Compound & Case & Theory & Kinetic energy of the SiF centre-of-mass motion normal to the surface after 103.3 fs [eV] & Kinetic energy of the SiF centre-of-mass motion normal to the surface after 130.3 fs [eV] & Kinetic energy of the SiF centre-of-mass motion normal to the surface after 161.8 fs [eV] \\
\hline
initially bare Si(100), with buckled dimers (p(2×2)), then modified (added HF: 0.8 per nm²) & recoil ejection of SiF from the surface, kick along the outward normal to the group SiF as a whole, which has 3 Si-Si bonds to the surface and whose Si lies 1.49 Å below the highest atom, 1.18 nm² cell at 0 K, one trajectory after a recoil of 8.317 eV & r²SCAN molecular dynamics & 0.97 & 0.71 & 0.55 \\